bare amorphous InGaZnO4, O atom (bonded to C, and to Zn of the surface) of intact adsorbed CoCp(CO)2, coverage 0.86 per nm² by PBEsol ΔSCF on r²SCAN+rVV10 geometries (remark: its lab check passed, but had no case like this; one small patch, and a learned potential made the glass; a bond of the surface opens) => O 1s BE (vs. E_vac of the adsorbate-free surface, one-point calibration to experiment) 537.32 eV, O 1s relative binding energy (substrate line set to zero) 1.23 eV
NiAl (space group Pm-3m, No. 221), pair of substitutional Ti on the Al site and off-centre substitutional C on the Ni site, CsCl prototype, 108-site cell, d_pair = 1.96 Å, d_sites = 2.48 Å, 3 host atoms neighboring both defects, C adjacent to 1 Ni + 3 Al by r2SCAN (remark: not checked against measurements; the lone C has another site of nearly the same energy; may include binding to the vacancy beside C) => binding energy of the complex (positive if association is favoured) 0.895 eV
an isolated pair of neutral Na and Te atoms, lowest electronic state found, relative to the separate atoms by scalar-relativistic r²SCAN (remark: not checked against measurements; the basis may hold a barely bound electron too tightly) => interatomic potential at 0.2 Å 10205.2 eV, interatomic potential at 0.4 Å 2074.0 eV
aqueous cleavage of the Si-H bond of Si(SiH3)(CH3)(OH)-H (a cluster model of silicon with carbon) by F⁻, 3 additional explicit water molecules, 1 M etchant, associative mechanism by ωB97M-V/SMD//B3LYP-D4 (remark: this method missed its lab check) => G(reactant complex) − G(separated reactants) at 25 °C 20.9 kJ/mol, relative Gibbs energy of intermediate 1 (adduct, 25 °C, separated reactants = 0) 43.6 kJ/mol, Gibbs energy at 25 °C of the second transition state, where the silicon–hydrogen bond breaks, referenced to infinitely separated reactants 82.7 kJ/mol, G(INT2) − G(separated reactants) at 25 °C (bond broken, new group on the center) 66.9 kJ/mol, ΔG of the product complex vs. separated reactants (25 °C) -54.6 kJ/mol
the reaction cyclo[C(CCH3)CCHCHCH]* → cyclo[CCCHCHCH]* + CH3C* on Si-terminated CoSi2(111) by optB88-vdW//rev-vdW-DF2 (remark: not checked against measurements) => reaction energy E_rxn, non-interacting separate adsorbates 0.83 eV
heavily doped InAs (F-43m) with 3.12% substitution of As by C ([C] = 5.6×10²⁰ cm⁻³), periodically arranged neutral impurities, cell dimensions from r2SCAN+rVV10 for the undoped crystal, no spin-orbit interaction by r2SCAN (remark: the same calculation in HSE06 missed its lab check) => computed Δ(EC − EV) of the pristine host with the same density p of jellium-compensated holes 0.010 eV, shift of the absorption edge to higher energy in the dopant-free host with the same number of holes in jellium 0.405 eV, hole optical mass in the jellium-doped pure host at equal carrier density 0.476 m₀, unscreened plasma frequency ħω_p (undoped host, same hole density, compensating jellium) 1.27 eV
reaction Ir(acac)3(g) + 9 NH3(g) → Ir(s) + 9 HCN(g) + 6 CO(g) + 39/2 H2(g), acac: acetylacetonate by r²SCAN+rVV10//rev-vdW-DF2 (remark: this method missed its lab check, putting depositions too far uphill) => reaction energy (electronic) 31.37 eV, reaction free energy at 200 °C with each gas at 1 bar 10.26 eV, reaction free energy at 300 °C with each gas at 1 bar 6.88 eV, reaction free energy at 400 °C with each gas at 1 bar 3.46 eV
a-In–Ga–Zn–O with cation ratio In:Ga:Zn = 1:4:1, In atom (with a share of the trapped electrons; neighbours O at 2.10, 2.14, 2.21 and 2.57 Å; nearest metal Ga at 2.67 Å; 1.56 Å from the defect) at an O vacancy holding one H (charge -1; as H on metal; the missing O was bonded to 1 In and 2 Ga; nearest metals Ga at 1.5 Å, In at 1.6 Å, Ga at 2.3 Å, Ga at 3.3 Å and Zn at 3.6 Å) by r2SCAN (remark: such values missed their lab check, which had only other elements; a learned potential made the glass; metals trap two of the electrons, and in HSE06 such forms are almost never as stable as charge +1) => ¹¹⁵In C_Q -292 MHz, EFG asymmetry parameter η 0.45
amorphous SiO2 with 4.1 OH/nm², bis(2,4-dimethylpentadienyl)ruthenium adsorbed on a full inhibitor layer of bis(dimethylamino)dimethylsilane (bound by SiMe2(NMe2)2 + H* → SiC4H12N* + C2H7N; 2.1 per nm²), in-plane cell area 1.45 nm² by transition-state theory on r²SCAN+rVV10 (remark: not checked against measurements; one patch of a glass that a learned potential made; the slab has a lower form; with estimated vibrations) => Arrhenius activation energy of molecular desorption at 250 °C 0.76 eV, log10(A_des / s⁻¹) for molecular desorption at 250 °C 18.9, log10(k_des/s⁻¹) for molecular desorption at 150 °C 9.9, log10(k_des/s⁻¹) for molecular desorption at 250 °C 11.6, log10(k_des/s⁻¹) for molecular desorption at 350 °C 12.8
substitutional Cu at a top-layer Ru site of Al/Ru-terminated RuAl(110) by RPBE on rescaled rev-vdW-DF2 geometries (remark: the same calculation in rev-vdW-DF2 missed its lab check on pure metals) => substitution energy of Cu for Ru relative to bulk Cu and bulk Ru -0.33 eV, E_seg (vs. equivalent site 4.2 Å deep, negative when this site is preferred) -0.66 eV
rutile SnO2 (space group P42/mnm, No. 136), vanadium at the Sn position by DD-RSH-CAM (remark: less sure for a partly filled d or f shell; the host's gap may be too wide; this method missed its lab check) => (0/+1) level relative to the valence band maximum 1.27 eV, (0/+1) level's depth below the conduction band minimum 2.88 eV, (-1/0) level relative to the valence band maximum 2.99 eV, (-1/0) level's depth below the conduction band minimum 1.15 eV
4H-SiC (space group P63mc, No. 186), Co at the Si position, 4H polytype, charge 0, spin 1/2, on the hexagonal site of Si, about Cs symmetry, nucleus: Si with 4 C at 1.88 to 1.90 Å, 3.08 Å from the atom with the most spin, mean of 2 alike by HSE06 (remark: may be spin-contaminated; the isotropic part lacks core polarization) => ²⁹Si principal hyperfine coupling constant (smallest in magnitude) -12.3 MHz, ²⁹Si A-tensor principal component of second-largest magnitude -13.3 MHz, largest-magnitude principal value of the ²⁹Si hyperfine tensor -14.9 MHz